HSE06 gives VCu3 in I4/mmm (on the lattice of VNi3) a D(E) averaged from about 0.2 eV below to about 0.2 eV above E<sub>F</sub> of 0.317 states/eV per atom, a spin polarization near E<sub>F</sub> of 17.37 % and a maximum spin magnetic moment on a single atom of 2.027 Bohr magnetons.
vdW-DF3-opt2 gives orthorhombic V<sub>3</sub>MoSi<sub>2</sub> in Fmm2 (same cell size and shape as Ta<sub>3</sub>MoSi<sub>2</sub>) a D(E) averaged from about 0.2 eV below to about 0.2 eV above E<sub>F</sub> of 1.257 states/eV per atom.